Compound & Case & Method & Remark & O 1s BE (vs. E$_{vac}$ of the adsorbate-free surface, one-point calibration to experiment) [eV] & O 1s CLS relative to the substrate component [eV] \\
\hline
surface-hydroxylated m-HfO$_{2}$($\bar{1}$11) (2.3 OH_t and 2.3 OH_br per nm²) & O atom (in C6H14O3V; bonded to V) of the adsorbed product of the step O-H* + VO(OiPr)3 → O-VO(OiPr)2* + iPrOH, coverage 0.76 per nm² & HSE06 ΔSCF on r²SCAN+rVV10 geometries & its lab check passed, but had no case like this; the product may have lower forms & 535.74 & 0.55 \\